## trigonal Nb2HfN3 in P-3m1, No. 164, at 2.5 GPa
DFT-PBEsol results
atomic volume: 10.7 Å^3/atom

## tetragonal AlGa2Sb3 in I-4m2, No. 119, -3% biaxial strain in the (001) plane
DFT-PBEsol results
atomic volume: 27.9 Å^3/atom

## PdAu2 in Cmcm
DFT-PBE results
formation energy per atom: -0.09 eV/atom

## orthorhombic SnSi3CGe3 in Amm2, No. 38, -1% uniaxial strain along [010]
DFT-PBE results
atomic volume: 19.2 Å^3/atom